Calculated properties

Calculations on AlPS2Se (space group C2/m, No. 12) with PET-OMAD-S+D3(BJ) (machine-learned potential) yield a bulk modulus B_0 of 27 GPa.
With HISS, we obtain for Ga2GeSe (space group I-42d) a bulk modulus B_0 of 65 GPa.
Calculations on intermetallic IrPtCu (space group P4/nmm, No. 129) with DFT-PBEsol yield a bulk modulus B_0 of 262 GPa.
With DFT (LDA), we obtain for lithium strontium copper fluoride (LiSrCuF6) (space group P312, No. 149) a bulk modulus B_0 of 75 GPa.
With MACE-MPA-0 (machine-learned potential), we obtain for scandium nickel boride (ScNi2B2) (space group C2/c, No. 15) a bulk modulus B_0 of 159 GPa.
Calculations on strontium calcium magnesium selenide (SrCaMgSe3) (space group C2/c, No. 15) with PET-OMat-S (machine-learned potential) yield a bulk modulus B_0 of 47 GPa.
With rVV10, we obtain for As5P3 (space group P1, No. 1) a bulk modulus B_0 of 32 GPa.
Calculations on CoNiAg4 (space group P4/mmm) with EAM (force field) yield a bulk modulus B_0 of 121 GPa.
With DFT (LDA), we obtain for magnesium copper boride (MgCu3B) (space group Pm-3m, No. 221) a bulk modulus B_0 of 137 GPa.
Calculations on intermetallic Ag2ZnIn (space group Cmmm, No. 65) with DFT-HSE06 yield a bulk modulus B_0 of 72 GPa.
With DFT-PBEsol, we obtain for Br2ClF4INa4 (space group Amm2, No. 38) a bulk modulus B_0 of 20 GPa.
With DFT-r2SCAN, we obtain for Hf2W (space group C2/m) a bulk modulus B_0 of 140 GPa.
With SevenNet-0 (machine-learned potential), we obtain for intermetallic Ti5Ga (space group Cmmm, No. 65) (remark: doubtful: it relaxed to a cell whose proportions differ from the given one's by over 8%) a bulk modulus B_0 of 116 GPa.
With PET-OMat-S (machine-learned potential), we obtain for intermetallic Pd2Au2Zn (space group I4/mmm, No. 139) a bulk modulus B_0 of 141 GPa.
Calculations on zincblende gallium nitride (space group F-43m, No. 216) with DFT-PBEsol yield a bulk modulus B_0 of 188 GPa. As measured, GaN (wurtzite, P63mc) has a bulk modulus of 210 GPa (300 K, adiabatic, from the measured elastic constants).
With DFT-HSE06, we obtain for intermetallic FeIr2Rh (space group I-4m2, No. 119) a bulk modulus B_0 of 295 GPa.
Calculations on Hf2TiSnSe8 (space group C2/m) with rVV10 yield a bulk modulus B_0 of 36 GPa.
Calculations on Cd2Y (space group Fd-3m) with MACE-MPA-0 (machine-learned potential) yield a bulk modulus B_0 of 41 GPa.
Calculations on Al2PNbO8 (space group Cmmm) with DFT-PBEsol yield a bulk modulus B_0 of 235 GPa.
With DFT-PBEsol, we obtain for ordered Zn0.5Hg0.5Se (space group Cm, No. 8) a bulk modulus B_0 of 57 GPa.
With DFT-PBEsol, we obtain for AsBa2LaO6 (space group Fm-3m, No. 225) a bulk modulus B_0 of 139 GPa.
Calculations on intermetallic FePtNi (space group I4mm, No. 107) with DFT-PBEsol yield a bulk modulus B_0 of 232 GPa.
With PET-OMAD-S (machine-learned potential), we obtain for cubic boron arsenide a bulk modulus B_0 of 134 GPa. As measured, BAs (F-43m) has a bulk modulus of 148 GPa (cubic).
With DFT-PBEsol, we obtain for ILa3O4 (space group P4/mmm, No. 123) a bulk modulus B_0 of 58 GPa.
With MACE-MPA-0 (machine-learned potential), we obtain for SrZrTeO6 (space group P312) a bulk modulus B_0 of 84 GPa.
Calculations on C2SiTi (space group R3m, No. 160) with DFT-PBEsol yield a bulk modulus B_0 of 189 GPa.
Calculations on AgLiAl2Se4 (space group I-4) with SOGGA yield a bulk modulus B_0 of 50 GPa.
Calculations on lanthanum phosphide (La2P) (space group Pnnm, No. 58) with HSE12s yield a bulk modulus B_0 of 40 GPa.
Calculations on intermetallic Y2CuAl (space group P4/mmm, No. 123) with PET-OMAD-S (machine-learned potential) yield a bulk modulus B_0 of 65 GPa.
Calculations on Ga4BrCl3 (space group Cm) with rVV10 yield a bulk modulus B_0 of 18 GPa.
Calculations on Ti3Mo5 (space group P-4m2) with PET-OMAD-S (machine-learned potential) yield a bulk modulus B_0 of 193 GPa.
With DFT-PBEsol, we obtain for NaCdIrH6 (space group F-43m) a bulk modulus B_0 of 61 GPa.